First-principles data

According to r²SCAN+rVV10, a film of Ag₃Sn(100) on SrAu₂O₄(100) (remark: this method failed a lab check: work of separation) has a work of separation of 2.14 J/m².
At the r²SCAN+rVV10 level, a film of Pt₅Se₄(001) on cubic GaN(110) (remark: this method failed a lab check: work of separation) shows a work of separation of 1.23 J/m².